Substitutional germanium on the aluminum site complexed with substitutional germanium on the aluminum site in AlN (charge -1, spin 1/2, about Cs symmetry, nucleus: N with 3 Al at 1.86 to 1.89 Å and 1 Ge at 2.03 Å, 4.34 Å from the atom with the most spin, mean of 2 alike) was studied in r2SCAN on HSE06 geometries (remark: this charge is never the stable one), where its C$_Q$(¹⁴N) equals 1.21 MHz and its atomic spin population (Voronoi partitioning) equals 0.042 electrons.